r2SCAN predicts that Co3N (P6322) (spins ferromagnetic) has a lattice constant a of 4.540 Å, a lattice constant c of 4.283 Å, a density of 8.291 g/cm³ and a mean distance to the nearest neighbour of 1.872 Å. In experiments on Co3N (hexagonal close-packed), the density is 7.92 g/cm³.
PBEsol predicts that Li2ZnSiS2Te2 (C2) has a lattice constant a of 12.99 Å, a lattice constant b of 5.645 Å, a lattice constant c of 5.417 Å, a density of 3.861 g/cm³, a mean distance to the nearest neighbour of 2.333 Å and a β of the conventional cell of 112.5 °.
r2SCAN predicts that MgLa3N (Pmmm) (-2% biaxial strain in the (010) plane) has a lattice constant a of 3.632 Å, a lattice constant b of 5.240 Å, a lattice constant c of 7.196 Å, a density of 5.518 g/cm³, a mean distance to the nearest neighbour of 2.759 Å and a shortest distance from N to its first shell of neighbours of 2.526 Å.
r2SCAN predicts that NiAg2CuO4 (P2/m) (-1% biaxial strain in the (001) plane) has a lattice constant a of 5.010 Å, a lattice constant b of 2.932 Å, a lattice constant c of 6.437 Å, a density of 7.369 g/cm³, a mean distance to the nearest neighbour of 1.961 Å and a shortest distance from Ag to its first shell of neighbours of 2.072 Å.